Calculated properties

When gaseous SnCl3(acac) (name: (acetylacetonato)trichlorotin) is calculated with ωB97X-D3(BJ), the narrowest Cl–Sn–O angle is 85 deg, the largest Cl–Sn–O bond angle is 170 deg and the angle O-Sn-O is 83 deg.

We ran scalar-relativistic PBE0 on an isolated system of one neutral cadmium atom and one neutral osmium atom (lowest electronic state obtained, classical binary collision, repulsive part of the potential only, energy in the centre-of-mass frame) (remark: not checked against measurements) and found that its momentum transfer cross-section σ_mt at a collision energy of 100 eV is 5.44 Å², its momentum transfer cross-section σ_mt at a collision energy of 300 eV is 3.52 Å², its momentum transfer cross-section σ_mt at a collision energy of 1000 eV is 2.05 Å² and its momentum transfer cross-section σ_mt at a collision energy of 3000 eV is 1.17 Å².

We ran r²SCAN on interstitial H at the metastable form of the coincidence interface of Al3Sc(111) with N-terminated wurtzite AlN(000-1) (minimum-energy site, areal solute density 1/1.16 nm⁻², commensurate 4:13 surface cells, θ = 13.9°, ε(AlN) = 3.2%, 3.2%) (remark: an idealized interface, with no sites tried inside the AlN; the clean interface may be only metastable) and found that its minimum H-Sc distance from the solute is 1.95 angstrom, its minimum H-N distance from the solute is 2.60 angstrom, its Bader charge of the hydrogen solute is -0.73 e and its hydrogen solute atomic volume from Voronoi analysis is 11.9 Å3.

We ran HSE on a Si dangling bond (backed by two O and one Si) near the interface of SiO2 on Si(001) (model 2) (0.9 Å into the amorphous SiO2 from interface 1, total charge 0, reaction: Si-H + HF → Si-F + H2) (remark: one path at one site in one model; not checked against measurements) and found that its ΔE_TS relative to a lone neutral passivated DB and HF gas is 1.42 eV, its final-state energy relative to the isolated neutral passivated site and gas-phase HF is -1.24 eV and its E(separated products) − E(separated reactants) is -1.26 eV.

We ran PBE0-D3(BJ)//ωB97X-D3(BJ) on gas-phase GaCl2⁺ production via e⁻ + GaCl2(OSiH3) → GaCl2⁺ + SiH3O + 2e⁻ (remark: not checked against measurements) and found that its thermochemical reaction threshold ΔE(0 K) is 12.37 eV.

We ran transition-state theory on optB88-vdW//r2SCAN+rVV10 on the reaction [C2H5O]* + HfCl4 → Cl* + [C2H5O]HfCl3 at a full inhibitor layer of ethanol (bound by EtOH → C2H5O* + ½ H2; 6.7 per nm²), less one molecule per cell, on clean W(110) (1.48 nm² supercell, gas pressure 10 Pa) (remark: not checked against measurements; from a constrained structure, not a true saddle; the reference layer relaxed to a lower form; the top may be a constrained point on the way into the layer; with estimated vibrations) and found that its log k (base 10, k in s⁻¹) for the surface reaction from the adsorbed state at 250 °C is 1.0.

When the gas-phase reaction SbFCl2 → SbCl2 + F is calculated with ωB97M-V//PBE0-D3(BJ), the bond dissociation enthalpy (BDE) at 298 K is 449.4 kJ mol⁻¹, the G(products) − G(reactants) at 298 K and 1 bar is 410 kJ mol⁻¹, the G(products) − G(reactants) at 500 K and 1 bar is 383 kJ mol⁻¹ and the G(products) − G(reactants) at 700 K and 1 bar is 356 kJ mol⁻¹.

We ran r2SCAN ΔSCF on r2SCAN+rVV10 geometries on a C atom (bonded to H and 2 O) of intact adsorbed HCOOH on dried amorphous SiO2 substrate with exposed, strained silicon sites and 1.4 × 10¹⁴ free OH groups per cm² (surface concentration Γ = 0.69 nm⁻²) (remark: its lab check passed, but had no case like this; one small patch, and a learned potential made the glass; the surface is metastable, as it has a lower form; at best metastable, as a reacted form is lower; less sure, as electrons probably drifted into a level that the hole pulls down) and found that its C 1s binding energy (referenced to the vacuum level of the adsorbate-free surface, calibrated to one measured line) is 296.57 eV.

When the gas-phase reaction HfCl3(NHiPr) → HfCl3(NH2) + propene is calculated with PBE0-D3(BJ), the modulus of the imaginary harmonic frequency of the transition structure is 1493 cm⁻¹, the transition-state C-H bond length (bond being broken) is 1.246 angstrom, the transition-state N-C bond length (bond being broken) is 2.364 angstrom and the R_TS(N-H) for bond formation is 1.586 angstrom.

We ran harmonic transition-state theory on rev-vdW-DF2 on the reaction C2H2* → 2 CH* on Mo(110) (remark: this method missed its lab check on barriers) and found that its 200 °C forward rate constant, log10(k/s⁻¹) is 2.5, its 300 °C forward rate constant, log10(k/s⁻¹) is 4.4, its 400 °C forward rate constant, log10(k/s⁻¹) is 5.8, its log10 of the reverse rate constant in s⁻¹ at 300 °C, per site at unit coverages is 3.0 and its log10 of the reactive uptake coefficient per gas-surface collision at T = 300 °C is 0.0.

We ran DFT-LDA on perovskite SrTiO3 with 2 La for Sr and 2 Sc for Ti in 8 formula units (one quasi-random cell, stress-free, space group Cc, pseudocubic axes a ≤ b ≤ c, single domain at 0 K and fixed strain) (remark: the same calculation in r2SCAN+rVV10 missed its lab check; the cell is polar, so this may be a frozen ferroelectric's response; its symmetry isn't settled; omits the quantum motion that keeps real SrTiO3 non-polar) and found that its isotropic average of the static dielectric tensor is 86.4, its total (electronic + ionic) dielectric constant along a is 80.3, its total (electronic + ionic) dielectric constant along b is 80.3 and its static permittivity parallel to the c axis is 98.5.

When the gas-phase dissociative electron attachment e⁻ + AlMe3(CO) → AlMe2(CO) + CH3⁻ is calculated with CCSD(T)//ωB97X-D3(BJ) (remark: not checked against measurements), the thermochemical reaction threshold ΔE(0 K) is 3.10 eV.